DFT results

* bare TiO2 rutile (110) surface, surface O atom (bonded to 3 Ti, and to Mo of the adsorbate; 1.3 Å below the adsorbate-free surface's top heavy atom) beside the adsorbed product of the step MoO2Cl2 → MoO2Cl* + Cl*, coverage 0.87 per nm²: PBEsol ΔSCF on r2SCAN+rVV10 geometries (remark: its lab check passed, but had no case like this; the product may have lower forms) O 1s binding energy (referenced to the vacuum level of the adsorbate-free surface, calibrated to one measured line) 536.12 eV, O 1s CLS relative to the substrate component 0.00 eV
* Co-substituted polar orthorhombic Hf0.5Zr0.5O2 with Co on 6.25% of cation sites and 3.12% of the O sites vacant to compensate it, stress-free, one quasi-random Hf15Zr15Co2O62 cell: r2SCAN+rVV10 average Bader charge of Co 1.37 e, average Bader charge of Hf 2.72 e, average Bader charge of Zr 2.69 e, average Bader charge of O -1.35 e
* otherwise H-covered Si(001)-2×1, with one As atom in the nearest like top site that isn't bonded to the site, reaction Si2H6(g) → SiH3* + SiH3* (dissociative adsorption) at the two atoms of one dimer (bare Si and bare Si), no H on As, 2.36 nm² cell: r2SCAN+rVV10 (remark: not checked against measurements) energy of adsorption before reaction, with negative values for bound states -0.47 eV, reaction energy with the separated reactants as the zero of energy, to the product -2.70 eV
* aqueous reaction between the OH⁻ anion and SiH(SiH3)2-H (a cluster analogue of silicon) that breaks the Si–H bond, 2 further explicit waters, etchant at 1 mol/L, associative path: DLPNO-CCSD(T)/CBS//B3LYP-D4 plus ωB97M-V/SMD solvation (remark: this method missed its lab check; in ωB97M-V/SMD it lies below a neighboring minimum, so is no barrier from that side) G_rel of the 3rd TS (H transfer, T = 25 °C, zero at separated reactants) 53.0 kJ/mol
* β-Si3N4(0001) with 6.0 NH2 and 6.0 NH per nm², Hf atom (bonded to 4 O, and to N of the surface) of intact adsorbed Hf(OMe)4, coverage 0.67 per nm²: PBEsol ΔSCF on r2SCAN+rVV10 geometries (remark: its lab check passed, but had no case like this; its calibration, in a metal, may not carry over; less sure for a transition metal in a compound) Hf 4f7/2 binding energy (referenced to the vacuum level of the adsorbate-free surface, calibrated to one measured line) 19.85 eV
* 4H-carborundum (space group #186), vanadium substitutional on Si next to a S substitutional on C, 4H polytype, charge +2, Cs but nearly C3v symmetry: HSE06 at r2SCAN's lattice mean S–Si distance (defect S to 3 Si neighbours) 2.191 angstrom
* the reaction MoO(OH)* → MoO2* + H* on Si-terminated Mo3Si(110): rev-vdW-DF2 length of the breaking O-H bond in the transition state 1.37 angstrom, abs(ν_imag) at the TS, rigid slab 1462 cm-1, net Bader charge of the adsorbate at the transition state -1.65 e, ZPE correction to the forward barrier -0.20 eV
* alpha-quartz silicon(IV) oxide, F substitutional on O next to an Al substitutional on Si, charge -1, spin 1/2, about C1 symmetry, nucleus: O with 2 Si at 1.60 to 1.65 Å, 1.65 Å from the atom with the most spin: DFT-HSE06 (remark: this charge is never the stable one) ¹⁷O principal hyperfine coupling constant (smallest in magnitude) -56.0 MHz, ¹⁷O A-tensor eigenvalue of intermediate magnitude -56.4 MHz, largest-magnitude principal value of the ¹⁷O hyperfine tensor -66.6 MHz, core-polarisation term of the isotropic ¹⁷O HFCC 1.25 MHz
* delta-Ni2Al3 (space group P-3m1), r2SCAN structure: DFT-PBEsol areal ballistic conductance for transport normal to the (0001) plane 0.452 ×10¹⁵ S/m², areal ballistic conductance for transport normal to the (10-10) plane 0.597 ×10¹⁵ S/m², areal ballistic conductance for transport normal to the (11-20) plane 0.590 ×10¹⁵ S/m², areal ballistic conductance for transport normal to the (10-11) plane 0.567 ×10¹⁵ S/m²
* gas-phase reaction HfCl4 + SiH(NH2)3 → HfHCl3 + SiCl(NH2)3, second reactant: a molecular model of a hydride on nitride; surface modeled: silicon nitride: transition-state theory with Eckart tunneling on ωB97M-V//ωB97X-D3(BJ) (remark: not checked against measurements; in ωB97M-V at 300 °C it's limited by the products' separation, so only an upper bound; the pair has a much lower bound form, so the molecule may stay on the site instead; another of the model's groups binds in the highest saddle, which may lie too low; a lower saddle may exist; overstated, as the saddle lies below the reactants; the pair may be trapped as a complex) common logarithm of the high-pressure limiting rate coefficient in cm³ molecule⁻¹ s⁻¹ at 100 °C -19.7, common logarithm of the high-pressure limiting rate coefficient in cm³ molecule⁻¹ s⁻¹ at 200 °C -17.4, common logarithm of the high-pressure limiting rate coefficient in cm³ molecule⁻¹ s⁻¹ at 300 °C -15.9, common logarithm of the high-pressure limiting rate coefficient in cm³ molecule⁻¹ s⁻¹ at 400 °C -15.5
* one Pt atom on free-standing pristine monolayer h-BN, at 2% biaxial tension, at the transition state for passing through: r2SCAN+rVV10 energy cost of deforming the sheet 10.91 eV
* shorted FeCAP made of (001)-oriented Pca21 Hf0.5Zr0.5O2 and W(110) electrodes, 8 cation planes thick, ordered alloy, bcc W strained to fit the film, single domain, polarization counted from cubic fluorite, with Si in place of all the outermost cations at its top interface, polarized away from the top interface, at the interface that the polarization points toward: r2SCAN+rVV10 (remark: not checked against measurements; an interface reacted) N_contacts/A for Hf(film)–W(electrode) 15.1 per nm², minimum distance between Hf in the film and W in the electrode 2.85 angstrom, avg. contact length, film Hf to electrode W 3.31 angstrom
* (0001)-oriented α-Al2O3 with its surface hydroxylated to 15.3 bridging OH per nm², surface O atom (bonded to 2 Al, and to Al of the adsorbate; accepting an H bond from O; level with the adsorbate-free surface's top heavy atom) beside the adsorbed product of the step O-H* + AlMe2(OiPr) → O-AlMe(OiPr)* + CH4, coverage 0.73 per nm²: r2SCAN ΔSCF on r2SCAN+rVV10 geometries (remark: its lab check passed, but had no case like this; the product may have lower forms) O 1s binding energy (referenced to the vacuum level of the adsorbate-free surface, calibrated to one measured line) 533.88 eV, O 1s CLS relative to the substrate component -0.36 eV, O 1s CLS in the initial-state approximation, relative to the substrate peak -0.68 eV, O 1s final-state shift vs. the substrate line 0.32 eV
* tetragonal (P42/nmc) Hf0.5Zr0.5O2 with Y on 12.5% of the cation sites and compensating vacancies on 3.12% of the O sites, stress-free, one quasi-random Hf14Zr14Y4O62 cell: DFT-PBEsol (remark: not checked against measurements) calculated VBM–CBM gap (counting any defect levels) 4.01 eV
* CHCHCHCO/Rh(211): RPBE//rev-vdW-DF2 (remark: the same calculation in rev-vdW-DF2 missed its lab check) reaction energy to form it from the gases CH4, H2O and H2 5.62 eV
* SiHI2 adsorbed on Si-terminated PtSi(011) (axes b < a < c): optB88-vdW//rev-vdW-DF2 (remark: the same calculation in rev-vdW-DF2 missed its lab check) reaction energy to form it from the gases HI, SiH4 and H2 -2.72 eV
* NH adlayer on Si-terminated C54-TiSi2(111), 1.36 nm² cell: rev-vdW-DF2 (remark: the surface itself rearranges; lies above a mixture of thinner and denser layers in rev-vdW-DF2) φ (coverage 8.8 nm⁻²) 3.41 eV, mean Bader partial charge summed over each adsorbate, at 8.8 adsorbates per square nanometer -1.46 e
* amorphous oxide with a metal composition of In:Ga:Zn = 2:3:1, O atom (bonded to 2 Ga and 1 Zn; 1.90 Å from the defect) at interstitial H (charge +1; as a hydroxyl; nearest metals Ga at 2.4 Å, Ga at 2.5 Å, Ga at 2.8 Å, Ga at 2.8 Å and In at 3.2 Å): HSE06 on r2SCAN geometries (remark: such values missed their lab check; a learned potential made the glass) C_Q (e²qQ/h) of ¹⁷O -3.97 MHz
* PbTiO3 with the perovskite structure, (001) film at +2% biaxial strain, space group Amm2, pseudocubic axes a ≤ b, single domain at 0 K and fixed strain: DFT (LDA) (remark: the same calculation in r2SCAN+rVV10 missed its lab check; the cell is polar, so this may be a frozen ferroelectric's response) smallest eigenvalue of the static dielectric tensor 30.2, intermediate principal static dielectric constant 156, largest eigenvalue of the static dielectric tensor 380
* sinoite (disilicon dinitride oxide), Cu substitutional on Si, charge -2, spin 1/2, about C1 symmetry, nucleus: Si with 1 O at 1.64 Å and 3 N at 1.65 to 1.74 Å, 2.93 Å from the atom with the most spin: DFT-HSE06 net unpaired spin inside the atomic Voronoi polyhedron 0.003 electrons, atomic d spin population ρ_d (PAW sphere) 0.002 electrons
* the reaction Al(C2H5)3F* → Al(C2H5)2F* + C2H5* on Al/Rh-terminated RhAl(110): rev-vdW-DF2 (remark: this method missed its lab check; a bond is so stretched that an adsorbate may be little more than its pieces) E_TS − E_IS, with the adsorbed reactant as initial state 0.12 eV
* clean NiSi(010) with adsorbed N2, face indexed in Pnma with b the shortest axis, coverage 0.89 per nm², intact: r2SCAN+rVV10 (remark: the thin slab distorts; the surface is metastable, as it has a lower form) surface deformation energy 0.16 eV, energy cost of distorting the adsorbate from its free geometry to its adsorbed geometry 0.01 eV, adsorbate-surface interaction energy E_int at the adsorbed geometry -0.72 eV, non-local van der Waals contribution to the adsorption energy -0.12 eV, ΔZPE of adsorption 0.05 eV, maximum adsorbate vibrational wavenumber (harmonic approximation) 2277 cm-1
* gaseous SnH2(AsH3), name: (arsine)dihydridotin: ωB97X-D3(BJ) zero-point energy 0.997 eV, lowest harmonic vibrational frequency 108 cm-1, highest harmonic vibrational frequency 2332 cm-1
* the reaction CCHCH2CCCHCHC* → CCH2CHC* + CCHCHC* on Ir(111): RPBE//rev-vdW-DF2 (remark: not checked against measurements) energy change of the surface reaction, each species adsorbed on its own 0.07 eV